Simulation summary

When trigonal ordered CdSe₀.₂₅Te₀.₇₅ (space group P3m1) is calculated with SCAN, the electron band mass is 0.08 m0.
We ran DFT (PBEsol) on GaAlAsP (space group Cm) (+1.5% uniaxial strain along [100]) and found that its electron band mass is 0.36 m0.
We ran GLLB-SC on hexagonal Tl₂Se (space group P6₃/mmc) (under 0.5 GPa pressure) and found that its electron band mass is 0.13 m0.
We ran mBJ on trigonal Al₃PAs₂ (space group P3m1) (cell parameters taken from Ga₃PAs₂) and found that its electron band mass is 0.36 m0.
When hexagonal La₂BeSb₂Te (space group P6̄m2) is calculated with r²SCAN+rVV10, the electron band mass is 0.56 m0.
We ran GLLB-SC on rhombohedral AlGaO₃ (space group R3c) ((0001) in-plane biaxial strain of -0.8%) and found that its electron band mass is 0.38 m0.
When orthorhombic B₃SbAs₂ (space group Imm2) is calculated with WC, the electron band mass is 0.28 m0.
When a 2D sheet of SnS₂ (under an in-plane biaxial strain of +1%) is calculated with DFT (LDA), the electron band mass is 0.37 m0.
When Ba2ZrPbO6 (space group P4/mmm) is calculated with DFT (PBE), the electron band mass is 0.20 m0.
When MgCdZn2S4 (space group Pm) is calculated with DFT (PBE), the electron band mass is 0.18 m0.
When orthorhombic TlCl (space group Cmcm) (+1% equibiaxial strain in (100), other strain components zero) is calculated with GLLB-SC (remark: doubtful), the electron band mass is 0.35 m0. In experiments on unstrained TlCl (phase not stated), the electron mass is 0.551 m_e (polaron mass, at 5 K or lower, cyclotron resonance).
We ran DFT (PBEsol) on GeSi3 (space group Pmm2) (at 4 GPa) (remark: doubtful: the gap is so narrow that the bands may be inverted) and found that its electron band mass is 0.32 m0.
When Zr5SiN8 (space group F-43m) is calculated with SCAN, the electron band mass is 0.30 m0.
When CsRbGe2Cl6 (space group Pm) (+0.8% uniaxial strain along [100]) is calculated with revPBE+D3(BJ), the electron band mass is 1.40 m0.
When orthorhombic SnGe₂SiO₈ (space group Cmmm) is calculated with DFT (PBEsol), the electron band mass is 0.25 m0.
We ran DFT (PBE) on orthorhombic Cu₂Li₂NCl (space group Immm) ((010) in-plane biaxial strain of +1%) (remark: doubtful) and found that its electron band mass is 0.67 m0.
We ran WC on tetragonal scheelite VBiO₄ (space group I4₁/a) and found that its electron band mass is 1.09 m0.
When InAl5P2As4 (space group Pmm2) (-1.2% biaxial strain in the (010) plane) is calculated with DFT (r2SCAN), the electron band mass is 0.30 m0.
We ran DFT (PBEsol) on rhombohedral AlLiTe₂ (space group R3m) and found that its electron band mass is 0.14 m0.
We ran DFT (PBE) on monoclinic GeSi₂O₆ (space group C2) ((100) in-plane biaxial strain of +0.8%) and found that its electron band mass is 0.66 m0.
We ran DFT (PBE) on triclinic MoKS₂ (space group P1̄) (+1% uniaxial deformation along [100]) and found that its electron band mass is 0.63 m0.
When orthorhombic Zn₂Hg₂PbS₅ (space group Imm2) is calculated with revTPSS, the electron band mass is 0.44 m0.
We ran rSCAN on rock-salt AgCl (space group Fm3̄m) (+1.5% uniaxial deformation along [110]) and found that its electron band mass is 0.28 m0. Measurements on unstrained AgCl (Fm-3m) find an electron mass of 0.43 m_e.
We ran DFT (r2SCAN) on Rb2MnF6 (space group Fm-3m) and found that its electron band mass is 3.15 m0.
We ran rVV10 on rhombohedral GeBiSbTe₄ (space group R3̄m) (-1% uniaxial deformation along [11̄00]) and found that its electron band mass is 0.10 m0.
When orthorhombic HgSrAsBr (space group Pmm2) is calculated with DFT (PBE), the electron band mass is 0.29 m0.
When monoclinic Ta₂ScLuO₈ (space group P2) is calculated with DFT (PBE) (remark: doubtful), the electron band mass is 1.81 m0.
We ran DFT (PBE) on AgNO3 (space group R3m) and found that its electron band mass is 0.95 m0.
When InGa2Al3N6 (space group P3m1) (+3.38% shear strain between [1-100] and [0001]) is calculated with DFT (PBEsol), the electron band mass is 0.24 m0.
We ran DFT (PBE) on hexagonal ordered Ge₁.₅Si₁.₅N₄ (space group P6̄) and found that its electron band mass is 0.37 m0.
We ran DFT (PBEsol) on tetragonal Al₂YLaO₆ (space group I4̄2m) (-2.4% uniaxial deformation along [100]) and found that its electron band mass is 0.62 m0.
When tetragonal Y₂GaInN₄ (space group P4̄2m) is calculated with DFT (PBE), the electron band mass is 0.21 m0.